{"formula": "orthorhombic RuAlCo", "sg": "No. 25", "xc": "r²SCAN", "remark": "not the ground state", "magnetic moment [μB per atom]": 0.33}
{"formula": "monoclinic Cu2Si2PBi3", "sg": "No. 5", "xc": "PET-MAD-S 1.6 (machine-learned potential)", "enthalpy of formation [eV atom⁻¹]": 0.20}